Computed values

SiGe (P63mc) | DD-PBE0 | theoretical band gap: 0.92 eV [measured: Si0.5Ge0.5 (alloy, amorphous): optical gap 1.43 eV (film, hydrogenated a-Si,Ge:H, about 50 at.% Ge, magnetron sputtered, Tauc plot)]
PbSi5 (C2/m) | ωB97X | volume: 21.8 Å³ per atom
Al2Mo3Ti2Ta (C2) | DFT (r2SCAN) (remark: doubtful) | electron-phonon coupling constant λ: 1.157 | electrons' mean free path at 300 K: 1.270 nm
VS2 (R3m) | HISS | net moment: 0.33 μB per atom